{"compound": "monoclinic CaGa₂O₄", "method": "r²SCAN", "magnetization M [μB per atom]": 0.00}
{"compound": "CdZnSb2", "space_group": "P21/c", "method": "HSE", "calculated electronic band gap [eV]": 0.50}
{"compound": "RbKCdSn", "space_group": "Pmmn", "method": "r²SCAN", "cell volume per atom [A^3/atom]": 40.0}
{"compound": "Bi₂MnTiO₆", "space_group": "P1, #1", "method": "r2SCAN+U", "maximum local moment m_max [μB]": 4.00, "magnetization [T]": 0.00, "energy by which FM order is favored over the best competing order [meV per magnetic atom]": -2.1}
{"compound": "Li2PbSe3", "space_group": "Cmc21", "method": "r2SCAN+rVV10", "cell volume per atom [A^3/atom]": 26.2}
{"compound": "Lu₂CO", "space_group": "P4/mmm, #123", "method": "r²SCAN", "formation energy [eV/atom]": -1.97}
{"compound": "V2W", "space_group": "Fd-3m", "system": "(331) surface", "method": "r²SCAN", "electron work function [eV]": 3.92}
{"compound": "KNaGa₂BiSb₇", "space_group": "Pmn2₁, #31", "method": "r²SCAN", "formation energy [eV/atom]": -0.26}
{"compound": "ZnAl₂SiAs₄", "space_group": "I4̄2m, #121", "method": "HSE", "calculated smallest direct band-gap energy Eg,dir [eV]": 1.94, "calculated fundamental gap including spin–orbit effects [eV]": 1.86}
{"compound": "Na4CoGa3O8", "space_group": "R-3m", "system": "(11-26) surface, no spin", "method": "r2SCAN+rVV10", "surface energy [J/m^2]": 1.41}
{"compound": "ReOsGaAl₂Si(1 1 1̄) surface", "space_group": "C2, #5", "method": "r²SCAN", "remark": "may be polar", "surface energy [J/m^2]": 2.14}
{"compound": "Si₄BC₄P", "space_group": "R3m, #160", "method": "r²SCAN", "cell volume per atom [A^3/atom]": 10.6}